FeV₂O₆ in C2/c, No. 15; r²SCAN+U; calculated energy band gap: 1.3 eV
tetragonal TlF in P4/nmm; HSE06; calculated energy band gap: 3.1 eV